Computed values

| compound | symmetry | case | functional | remark | isotropic ⁶⁹Ga hyperfine coupling a [MHz] | axial ⁶⁹Ga hyperfine coupling b (A∥ = a + 2b) [MHz] |
|---|---|---|---|---|---|---|
| wurtzite GaN | P63mc | B_Ga–v_Ga complex, charge -1, spin 1, about C1 symmetry, nucleus: Ga with 4 N at 1.93 to 1.99 Å, 1.99 Å from the atom with the most spin | PBEsol on HSE06 geometries | the isotropic part lacks core polarization | -41.3 | -0.58 |